Simulation summary

PBE0-D3(BJ) run on gas-phase reaction SiMe2(OMe)2 + H2O → SiMe(OH)(OMe)2 + CH4 (remark: not checked against measurements; the barrier from the reactants' complex may be much higher) finished: apparent enthalpy barrier of the single step at 298 K, relative to infinitely separated reactants = 163.3 kJ/mol, activation entropy at 298 K and 1 bar for a single step, relative to separated reactants = -171 J/(mol K)
r²SCAN+rVV10 run on rearranged OH-bearing amorphous Al2O3 surface at an adsorbed HCl coverage of 0.9 nm⁻², cell area 1.11 nm² (remark: a rebuilt layer, which a real surface needn't reach; one patch of a glass that a learned potential made) finished: Q_Bader (mean) of added Cl bound to 1 Al = -0.85 e, mean length of the Cl-Al bonds formed by added Cl with Al coordination number 1 = 2.177 angstrom
r²SCAN ΔSCF on r²SCAN+rVV10 geometries run on pristine RuAl (110) facet, Co atom (in C2CoNO3; bonded to 2 C and N, and to 2 Al of the surface) of reacted Co(CO)3(NO) (split into C2CoNO3 (on Al and Ru) and CO (on Ru)), surface coverage 1.00 nm⁻² (remark: not checked against measurements; other products may be lower; less sure for a transition metal in a compound) finished: Co 2p3/2 core-electron binding energy shift (ΔCEBE) relative to Co attached to N and 3 C in an isolated Co(CO)3(NO) molecule, after adding the adsorbate-free slab's work function = -4.32 eV, initial-state part of the Co 2p3/2 shift (relative to Co bonded to N and 3 C in gaseous Co(CO)3(NO), after adding the adsorbate-free surface's work function) = -1.55 eV, final-state (screening) part of the Co 2p3/2 shift (relative to Co bonded to N and 3 C in gaseous Co(CO)3(NO), after adding the adsorbate-free surface's work function) = -2.77 eV
transition-state theory on optB88-vdW//r²SCAN+rVV10 (no better than guessing on published processes) run on disordered RuO2 layer on Ru(0001), with 3.8 OH per nm² (a model of ruthenium's native oxide) versus amorphous SiO2 with 4.1 OH per nm², initial uptake of tricarbonyl(trimethylenemethane)ruthenium with no inhibitor, precursor at 10 Pa (remark: r2SCAN+rVV10 missed its lab check on sticking probabilities; first steps on ideal surfaces, not a film's selectivity; one patch of a glass that a learned potential made; the limits are for a further step that takes 1 s or no time; the reference surface relaxed to a lower form; the slab has a lower form; this approach missed its lab check on selectivity; uptake on oxidised Ru may be too low) finished: lower limit of the base-10 logarithm of the rate of uptake on oxidised Ru relative to that on SiO2 at 250 °C = -0.9, lower limit of the base-10 logarithm of the rate of uptake on oxidised Ru relative to that on SiO2 at 350 °C = -2.7, upper end of the estimated range of log10 of the oxidized Ru to SiO2 uptake rate ratio at 250 °C = 3.1, upper end of the estimated range of log10 of the oxidized Ru to SiO2 uptake rate ratio at 350 °C = 4.7
HSE06 on r²SCAN geometries run on F-43m InAs containing 5.6×10²⁰ cm⁻³ of Be_In defects (3.12% of In sites), neutral dopants in a periodic supercell, lattice constants fixed at the undoped r2SCAN+rVV10 values, without SOC (remark: not checked against measurements) finished: root-mean-square matrix element for hole scattering by dopants, multiplied by the cell volume, at wavevector transfer 0.52 Å⁻¹ and 0.24 eV from the band edge = 39 eV Å³
rev-vdW-DF2 run on Rh(acac)(CO)2 adsorbed on Rh(111) precovered with 5.7 NH per nm², 1.57 nm² cell, acac: acetylacetonate finished: shortest rhodium-rhodium bond from adsorbate to surface = 2.62 angstrom, shortest interfacial C–Rh bond, adsorbate C to surface Rh = 1.93 angstrom, longest C-C bond length in the adsorbate = 1.51 angstrom, maximum Rh-O bond length within the adsorbate = 2.09 angstrom, maximum C-O bond length within the adsorbate = 1.28 angstrom, maximum Rh-C bond length within the adsorbate = 2.02 angstrom
rev-vdW-DF2 run on N2 adsorbed on Co/Si-terminated CoSi(100) precovered with 15.4 Si per nm², 1.17 nm² cell (remark: this method missed its lab check on clean surfaces) finished: ΔE_ads (negative for stable adsorption) = -0.13 eV
RPBE//r²SCAN+rVV10 run on F-Si(110) surface with each top Si atom singly terminated, etch step (*Si)SiF3 + HF(g) → *SiH + SiF4(g) (HF breaking the last Si-Si back bond; once the site has reacted with 2 F2), in-plane cell area of 1.25 nm² (remark: not checked against measurements; may include the relief of strain in an etched pit) finished: net energy change from isolated reactants to isolated products = -3.64 eV, adsorbed product complex energy with respect to the isolated reactants = -3.15 eV, energy required to desorb the volatile reaction product = -0.49 eV